DFT results

1. regular Ga-O bond near the interface of Al2O3 on Ga-terminated GaAs(001), 0.6 Å into the amorphous Al2O3 from interface 1, the upper cation-terminated (001) face of GaAs against Al2O3, total charge 0, reaction: Ga-O + H2 → Ga-H + H-O: hybrid DFT (HSE06) (remark: one path at one site in one model; not checked against measurements) barrier for the forward reaction 0.94 eV, ETS − EFS 0.50 eV, total-energy change from initial to final state 0.44 eV
2. CpH adsorbed on Mo/N-terminated β-Mo2N(001): detailed balance with unit sticking on r2SCAN+rVV10//rev-vdW-DF2 (remark: the same calculation in rev-vdW-DF2 missed its lab check on binding energies) lg(k_des/s⁻¹) at T = 200 °C -13.2, lg(k_des/s⁻¹) at T = 300 °C -7.6, lg(k_des/s⁻¹) at T = 400 °C -3.8
3. Nb2C (P-3m1), r2SCAN structure: LAK + Boltzmann transport with a constant mean free path (remark: the same calculation in r2SCAN missed its lab check; the lattice has imaginary phonons at 295 K in one or more functionals) apparent carrier concentration from the magnitude of the mean Hall coefficient at 295 K 0.372 ×10²² cm⁻³, Hall mobility μH at 295 K per nanometer of mean free path 6.97 cm² V⁻¹ s⁻¹
4. twofold-coordinated N with a dangling bond (bonded to two Si) near the Si3N4/Si(001) interface, 3.3 Å into the amorphous Si3N4 from interface 1, total charge 0, reaction: N• + H2 → N-H + H: DFT (r2SCAN) (remark: one path at one site in one model; an end point may not be fully relaxed; more than one step, with one saddle converged; not checked against measurements) ETS − EFS 0.33 eV